PBEsol gives Ga2InO6Sc (No. 164) a volume of 11.2 Å³ per atom.